{"formula": "orthorhombic Nb4IrB4", "sg": "Immm", "xc": "r²SCAN", "remark": "the magnetic order is undecided", "net magnetic moment μ [μ_B/atom]": 0.03}
{"formula": "monoclinic CaSnS2", "sg": "P21/m", "xc": "HSE06+D3", "net magnetic moment μ [μ_B/atom]": 0.00}
{"formula": "Al2TeS2", "sg": "I41md", "xc": "r2SCAN+rVV10", "net magnetic moment μ [μ_B/atom]": 0.00}
{"formula": "orthorhombic LiAlC", "sg": "Pnma", "xc": "r²SCAN", "net magnetic moment μ [μ_B/atom]": 0.00}
{"formula": "tetragonal Tl2CaCdF6", "sg": "P4/mmm", "xc": "r2SCAN+rVV10", "net magnetic moment μ [μ_B/atom]": 0.00}
{"formula": "tetragonal YRhAsO", "sg": "P4/nmm", "xc": "PBEsol", "net magnetic moment μ [μ_B/atom]": 0.00}
{"formula": "monoclinic RbLa4InTe4", "sg": "P2/m", "xc": "PBEsol", "net magnetic moment μ [μ_B/atom]": 0.00}
{"formula": "LaRuRhH2", "sg": "C2/c", "xc": "r²SCAN", "remark": "the magnetic order is undecided", "net magnetic moment μ [μ_B/atom]": 0.06}